First-principles data

We ran DFT (LDA) on RhNiLa$_{2}$Ge$_{6}$ [Amm2] and found that its density of states within about 0.4 eV of the Fermi level is 0.333 states/eV per atom.
We ran hybrid DFT (HSE06) on Bi$_{2}$AgPt [P-3m1] and found that its density of states within about 0.4 eV of the Fermi level is 0.302 states/eV per atom.